First-principles data

## tetragonal Mg3TiPt4 (P4/mmm, no. 123)
r2SCAN meta-GGA results
unscreened plasma energy of free electrons: 5.37 eV
least unscreened plasma energy over polarisations: 4.75 eV
plasmonic quality −ε1/ε2 at 633 nm: 0.52
sunlight absorbed by an opaque piece: 33 %
daylight through a 10 nm film: 27 %
mean interband ε2 from 800 to 2500 nm: 44

## tetragonal YCuGa6 (P4/mmm, no. 123)
r2SCAN meta-GGA results
unscreened plasma energy of free electrons: 4.67 eV
least unscreened plasma energy over polarisations: 3.49 eV
lowest plasmon: 14.15 eV
plasmonic quality −ε1/ε2 at 633 nm: 0.10
sunlight absorbed by an opaque piece: 32 %
daylight through a 10 nm film: 15 %

## monoclinic IrTeSe4 (C2/m, no. 12)
r2SCAN+rVV10 results
unscreened plasma energy of free electrons: 3.32 eV
least unscreened plasma energy over polarisations: 3.03 eV
lowest plasmon: 20.15 eV
sunlight absorbed by an opaque piece: 49 %
daylight through a 10 nm film: 20 %
width of hyperbolic range: 0.00 eV

## orthorhombic Pt3Au5 (Cmmm, no. 65)
r2SCAN meta-GGA results
unscreened plasma energy of free electrons: 6.47 eV
least unscreened plasma energy over polarisations: 6.19 eV
plasmonic quality −ε1/ε2 at 633 nm: 0.50
sunlight absorbed by an opaque piece: 32 %
daylight through a 10 nm film: 27 %
width of hyperbolic range: 0.00 eV

## tetragonal Mg2Rh5Si2As (P4/mbm, no. 127)
r2SCAN meta-GGA results
unscreened plasma energy of free electrons: 3.32 eV
least unscreened plasma energy over polarisations: 2.17 eV
lowest plasmon: 19.50 eV
sunlight absorbed by an opaque piece: 43 %
daylight through a 10 nm film: 23 %
width of hyperbolic range: 0.00 eV

## monoclinic Y2PtCu (P21/m, no. 11)
r2SCAN meta-GGA results
unscreened plasma energy of free electrons: 3.84 eV
least unscreened plasma energy over polarisations: 2.91 eV
lowest plasmon: 12.46 eV
plasmonic quality −ε1/ε2 at 633 nm: 0.53
sunlight absorbed by an opaque piece: 40 %
daylight through a 10 nm film: 40 %

## rhombohedral Ca3ZrTa3N8 (R-3m, no. 166)
r2SCAN meta-GGA results
unscreened plasma energy of free electrons: 3.13 eV
least unscreened plasma energy over polarisations: 2.89 eV
lowest plasmon: 14.03 eV
sunlight absorbed by an opaque piece: 69 %
daylight through a 10 nm film: 76 %
width of hyperbolic range: 0.00 eV

## HfPdPt (P-3m1)
r2SCAN meta-GGA results
unscreened plasma energy of free electrons: 5.48 eV
least unscreened plasma energy over polarisations: 5.41 eV
lowest plasmon: 13.24 eV
sunlight absorbed by an opaque piece: 41 %
daylight through a 10 nm film: 27 %
width of hyperbolic range: 0.00 eV

## Y2MgGeC (P4/mmm)
r2SCAN meta-GGA results
unscreened plasma energy of free electrons: 1.81 eV
least unscreened plasma energy over polarisations: 1.75 eV
lowest plasmon: 14.35 eV
sunlight absorbed by an opaque piece: 55 %
daylight through a 10 nm film: 25 %
width of hyperbolic range: 0.00 eV

## orthorhombic ScZr2Ru (Immm, no. 71)
r2SCAN meta-GGA results
unscreened plasma energy of free electrons: 4.10 eV
least unscreened plasma energy over polarisations: 3.88 eV
lowest plasmon: 9.70 eV
sunlight absorbed by an opaque piece: 43 %
daylight through a 10 nm film: 19 %
width of hyperbolic range: 0.00 eV

## monoclinic PdPtIn (C2/m, no. 12)
r2SCAN meta-GGA results
unscreened plasma energy of free electrons: 5.48 eV
least unscreened plasma energy over polarisations: 3.97 eV
plasmonic quality −ε1/ε2 at 633 nm: 0.20
sunlight absorbed by an opaque piece: 39 %
daylight through a 10 nm film: 24 %
width of hyperbolic range: 0.00 eV

## tetragonal Sr2ScIr4Ge3 (P-4m2, no. 115)
r2SCAN meta-GGA results
unscreened plasma energy of free electrons: 3.28 eV
least unscreened plasma energy over polarisations: 2.88 eV
lowest plasmon: 14.79 eV
sunlight absorbed by an opaque piece: 51 %
daylight through a 10 nm film: 32 %
width of hyperbolic range: 0.00 eV

## tetragonal SrPd2AuGe (P4/nmm, no. 129)
r2SCAN meta-GGA results
unscreened plasma energy of free electrons: 4.10 eV
least unscreened plasma energy over polarisations: 3.65 eV
lowest plasmon: 9.56 eV
plasmonic quality −ε1/ε2 at 633 nm: 0.28
sunlight absorbed by an opaque piece: 42 %
daylight through a 10 nm film: 29 %

## TmCoSi2 (Cmcm)
r2SCAN meta-GGA results
unscreened plasma energy of free electrons: 4.87 eV
least unscreened plasma energy over polarisations: 2.84 eV
lowest plasmon: 17.76 eV
sunlight absorbed by an opaque piece: 46 %
daylight through a 10 nm film: 38 %
width of hyperbolic range: 0.00 eV

## Mg2Ni6BC (Fm-3m)
r2SCAN meta-GGA results
unscreened plasma energy of free electrons: 3.34 eV
lowest plasmon: 16.28 eV
plasmonic quality −ε1/ε2 at 633 nm: 0.18
sunlight absorbed by an opaque piece: 43 %
daylight through a 10 nm film: 33 %
mean interband ε2 from 800 to 2500 nm: 35

## tetragonal Ca5PtGa2 (I4/mcm, no. 140)
r2SCAN meta-GGA results
unscreened plasma energy of free electrons: 2.49 eV
least unscreened plasma energy over polarisations: 2.14 eV
lowest plasmon: 10.98 eV
plasmonic quality −ε1/ε2 at 633 nm: 0.36
sunlight absorbed by an opaque piece: 40 %
daylight through a 10 nm film: 37 %

## tetragonal Mn3Fe (I4/mmm, no. 139)
r2SCAN meta-GGA results
unscreened plasma energy of free electrons: 3.07 eV
least unscreened plasma energy over polarisations: 2.59 eV
lowest plasmon: 13.29 eV
sunlight absorbed by an opaque piece: 42 %
daylight through a 10 nm film: 19 %
width of hyperbolic range: 0.00 eV

## cubic YTiFe4 (F-43m, no. 216)
r2SCAN meta-GGA results
unscreened plasma energy of free electrons: 3.17 eV
lowest plasmon: 9.22 eV
plasmonic quality −ε1/ε2 at 633 nm: 0.32
sunlight absorbed by an opaque piece: 39 %
daylight through a 10 nm film: 21 %
mean interband ε2 from 800 to 2500 nm: 40

## tetragonal LiRh2Be2 (P4/mbm, no. 127)
r2SCAN meta-GGA results
unscreened plasma energy of free electrons: 4.63 eV
least unscreened plasma energy over polarisations: 4.35 eV
lowest plasmon: 16.27 eV
plasmonic quality −ε1/ε2 at 633 nm: 0.02
sunlight absorbed by an opaque piece: 44 %
daylight through a 10 nm film: 31 %

## tetragonal Ti3MnCo2 (P4/mmm, no. 123)
r2SCAN meta-GGA results
unscreened plasma energy of free electrons: 4.15 eV
least unscreened plasma energy over polarisations: 4.00 eV
lowest plasmon: 15.96 eV
sunlight absorbed by an opaque piece: 45 %
daylight through a 10 nm film: 15 %
width of hyperbolic range: 0.00 eV

## tetragonal Co5Ga4Ge (P4/mmm, no. 123)
r2SCAN meta-GGA results
unscreened plasma energy of free electrons: 4.35 eV
least unscreened plasma energy over polarisations: 2.84 eV
sunlight absorbed by an opaque piece: 47 %
daylight through a 10 nm film: 29 %
mean interband ε2 from 800 to 2500 nm: 24

## monoclinic YSc4S4 (C2/m, no. 12)
r2SCAN meta-GGA results
unscreened plasma energy of free electrons: 3.04 eV
least unscreened plasma energy over polarisations: 2.60 eV
lowest plasmon: 18.35 eV
plasmonic quality −ε1/ε2 at 633 nm: 0.97
sunlight absorbed by an opaque piece: 37 %
daylight through a 10 nm film: 45 %

## cubic Ta3IrAl2C (Fd-3m, no. 227)
r2SCAN meta-GGA results
unscreened plasma energy of free electrons: 2.60 eV
lowest plasmon: 20.57 eV
sunlight absorbed by an opaque piece: 43 %
daylight through a 10 nm film: 24 %
mean interband ε2 from 800 to 2500 nm: 43

## tetragonal ScTi4Rh5 (P4/mmm, no. 123)
r2SCAN meta-GGA results
unscreened plasma energy of free electrons: 4.12 eV
least unscreened plasma energy over polarisations: 3.57 eV
lowest plasmon: 10.91 eV
sunlight absorbed by an opaque piece: 44 %
daylight through a 10 nm film: 30 %
width of hyperbolic range: 0.00 eV